First-principles data

Task: estimate the PBEsol on HSE06 geometries result for the (Ag_{Zn}–N_{O}) defect complex in zinc oxide (charge 0, spin 1, about C1 symmetry, nucleus: Ag with 1 N at 2.02 Å and 3 O at 2.15 to 2.25 Å, part of the defect, 2.02 Å from the atom with the most spin) (remark: transition-metal guests' couplings missed their lab check; the ground state is unsure; rough, as it's sensitive to the k-mesh; the orbital term is left out, and may be large).
Answer: ¹⁰⁷Ag isotropic hyperfine parameter A_iso -16.1 MHz and b(¹⁰⁷Ag) (A∥ = a + 2b) -15.3 MHz